Within DFT (r2SCAN), orthorhombic Ta5 Ti1 (Cmmm) is found to have an atomic volume of 18 Å3/atom.
Within DFT (r2SCAN), tetragonal Au1 Ga3 Pd4 Sr2 (P-4m2) is found to have an atomic volume of 20 Å3/atom.
orthorhombic Cu1 Sc3 Zn2 (Cmmm) was studied in DFT (r2SCAN), where its ρλ figure of merit along the worst transport axis equals 10.8 ×10⁻¹⁶ Ω m².
tetragonal Cl3 K7 O2 (I4/mmm) was studied in r2SCAN+rVV10, where its per-atom electron population of the occupied K(3p) states equals 6.0, its mean energy of the filled potassium 3p states measured from the valence band edge equals -14.12 eV, its per-atom electron population of the occupied O(2p) states equals 5.4, its mean energy of the filled oxygen 2p states measured from the valence band edge equals -0.56 eV, its per-atom electron population of the occupied Cl(3p) states equals 5.8 and its mean energy of the filled chlorine 3p states measured from the valence band edge equals -4.34 eV.
Within hybrid DFT (HSE06), orthorhombic F6 Pd1 Tl1 Zn1 (Imma) is found to have a calculated direct band gap of 2.69 eV.
Within DFT (r2SCAN), orthorhombic La2 Ni1 Ru2 (Immm) is found to have a ΔH_f of -0.2 eV/atom.
Within r2SCAN+U, tetragonal Cl2 F4 K2 Mn1 (I4/mmm) is found to have a calculated band gap of 2.2 eV.
Within r2SCAN shifted to the HSE06 gap, rhombohedral At1 Li1 Mg2 O6 (R3) is found to have a long-wavelength refractive index of 1.96, a clamped-ion dielectric permittivity ε(∞) of 3.85, a real part of the complex refractive index at 589 nm of 2.05, a double refraction at long wavelengths of 0.011, a birefringence at a wavelength of 589 nm of 0.006 and an Abbe's number of 13.
MgAgGa (P-62m) was studied in DFT (r2SCAN), where its EFG tensor eigenvalue V_zz for Mg equals -0.18 ×10²¹ V/m², its Mg-site field-gradient asymmetry parameter equals 0.99, its absolute value of eQV_zz/h at the magnesium nucleus equals 0.869 MHz, its highest nuclear quadrupole resonance frequency of magnesium equals 0.230 MHz, its EFG tensor eigenvalue V_zz for Ga equals 5.19 ×10²¹ V/m² and its Ga-site field-gradient asymmetry parameter equals 0.36.
cubic Fe4 In1 Ti1 (F-43m) was studied in DFT (r2SCAN), where its K_0 equals 124 GPa.
Within hybrid DFT (HSE06), rhombohedral Ac3 Cs4 Pm1 S8 (R-3m) (remark: 4f levels left out) is found to have a calculated band gap of 3.4 eV.
orthorhombic Ag1 Ba1 Gd1 S3 (Cmcm) was studied in r2SCAN+rVV10 shifted to the HSE06 gap, where its refractive index along the a axis at 589 nm equals 2.62, its real part of the refractive index for E ∥ b at 589 nm equals 2.54 and its RI at 589 nm (along c) equals 2.60.
Within r2SCAN+rVV10, monoclinic C2H7N7O (P21/c) is found to have a hole eff. mass (4° from a) of 19 m_e.
hexagonal Ga3 Rh1 Si2 Y3 (P-62m) was studied in DFT (r2SCAN), where its R at λ = 450 nm equals 53 %, its R at λ = 550 nm equals 47 %, its R at λ = 633 nm equals 51 % and its R at λ = 650 nm equals 53 %.
triclinic Mn1 O8 W2 Y1 (P1) was studied in r2SCAN+U shifted to the HSE06 gap, where its long-wavelength refractive index equals 2.24, its clamped-ion dielectric permittivity ε(∞) equals 5.03, its real part of the complex refractive index at 589 nm equals 2.32, its double refraction at long wavelengths equals 0.122, its birefringence at a wavelength of 589 nm equals 0.346 and its direct-transition absorption onset at α = 1 × 10⁴ cm⁻¹ equals 1.76 eV.
Within DFT (r2SCAN), cubic Ga12 Ir1 Sc4 (Im-3m) is found to have a volume-normalised absorption cross-section of a small spherical particle in water over 400–700 nm of 14 μm²/μm³ and a volume-normalised absorption cross-section of a small spherical particle in water over 700–1350 nm of 3.8 μm²/μm³.